Calculations on C2Hf3N2Nb (space group R-3m) with r2SCAN yield a spread of the superconducting gap over the Fermi surface in r2SCAN of 50 %, a coherence length without defects of 76 nm, a London penetration depth without defects in r2SCAN of 41 nm, a product of λ and the phonons' mean square energy in r2SCAN of 1203 meV² and a logarithmic mean energy of the phonons that couple in r2SCAN of 27.1 meV. Calculations on sudburyite (PdSb) (space group P63/mmc) with r2SCAN yield a spread of the superconducting gap over the Fermi surface in r2SCAN of 81 %, a coherence length without defects in r2SCAN of 874 nm, a London penetration depth without defects in r2SCAN of 36 nm, a product of λ and the phonons' mean square energy in r2SCAN of 69 meV², a logarithmic mean energy of the phonons that couple in r2SCAN of 9.1 meV and a thermodynamic critical field at 0 K of 8 mT. With r2SCAN, we obtain for N2YZr (space group R-3m) a spread of the superconducting gap over the Fermi surface in r2SCAN of 41 %, a coherence length without defects in r2SCAN of 461 nm, a London penetration depth without defects in r2SCAN of 39 nm, a product of λ and the phonons' mean square energy in r2SCAN of 909 meV² and a logarithmic mean energy of the phonons that couple in r2SCAN of 37.5 meV. With r2SCAN, we obtain for Ag3Ga8Na3 (space group Immm) a spread of the superconducting gap over the Fermi surface in r2SCAN of 33 %, a coherence length without defects in r2SCAN of 669 nm, a London penetration depth without defects in r2SCAN of 54 nm, a product of λ and the phonons' mean square energy in r2SCAN of 98 meV² and a logarithmic mean energy of the phonons that couple in r2SCAN of 10.9 meV. With r2SCAN, we obtain for N5TiZr4 (space group I4/m) a spread of the superconducting gap over the Fermi surface in r2SCAN of 43 %, a coherence length without defects in r2SCAN of 35 nm, a London penetration depth without defects in r2SCAN of 37 nm, a product of λ and the phonons' mean square energy in r2SCAN of 1161 meV² and a logarithmic mean energy of the phonons that couple of 24.2 meV. Calculations on MgOSc2 (space group R-3m) with r2SCAN yield a spread of the superconducting gap over the Fermi surface in r2SCAN of 91 %, a coherence length without defects in r2SCAN of 499 nm, a London penetration depth without defects in r2SCAN of 76 nm, a product of λ and the phonons' mean square energy in r2SCAN of 393 meV² and a logarithmic mean energy of the phonons that couple of 24.3 meV. Calculations on AsPd2Se (space group P2_1/c) with r2SCAN yield a spread of the superconducting gap over the Fermi surface in r2SCAN of 38 %, a coherence length without defects in r2SCAN of 85 nm, a London penetration depth without defects in r2SCAN of 89 nm, a product of λ and the phonons' mean square energy in r2SCAN of 112 meV² and a logarithmic mean energy of the phonons that couple in r2SCAN of 9.2 meV. With r2SCAN, we obtain for BiSSc2 (space group R-3m) a spread of the superconducting gap over the Fermi surface in r2SCAN of 48 %, a coherence length without defects in r2SCAN of 323 nm, a London penetration depth without defects in r2SCAN of 67 nm, a product of λ and the phonons' mean square energy in r2SCAN of 221 meV², a logarithmic mean energy of the phonons that couple in r2SCAN of 17.9 meV and a depairing current density without defects of 7.01 MA/cm². With r2SCAN, we obtain for V6RhCu (space group Pm-3) a spread of the superconducting gap over the Fermi surface in r2SCAN of 36 %, a coherence length without defects in r2SCAN of 63 nm, a London penetration depth without defects in r2SCAN of 82 nm, a product of λ and the phonons' mean square energy in r2SCAN of 400 meV² and a logarithmic mean energy of the phonons that couple of 25.4 meV. With r2SCAN, we obtain for YHf2N3 (space group P-3m1) a spread of the superconducting gap over the Fermi surface in r2SCAN of 42 %, a coherence length without defects in r2SCAN of 183 nm, a London penetration depth without defects in r2SCAN of 36 nm, a product of λ and the phonons' mean square energy in r2SCAN of 971 meV² and a logarithmic mean energy of the phonons that couple in r2SCAN of 29.1 meV. With r2SCAN, we obtain for Sm3Ir3Zn (space group Cmcm) a spread of the superconducting gap over the Fermi surface in r2SCAN of 65 %, a coherence length without defects in r2SCAN of 91 nm, a London penetration depth without defects in r2SCAN of 93 nm, a product of λ and the phonons' mean square energy in r2SCAN of 80 meV² and a logarithmic mean energy of the phonons that couple of 9.1 meV. With r2SCAN, we obtain for SbSc3Se2 (space group C2/c) a spread of the superconducting gap over the Fermi surface in r2SCAN of 56 %, a coherence length without defects in r2SCAN of 507 nm, a London penetration depth without defects in r2SCAN of 61 nm, a product of λ and the phonons' mean square energy in r2SCAN of 150 meV² and a logarithmic mean energy of the phonons that couple in r2SCAN of 15.8 meV.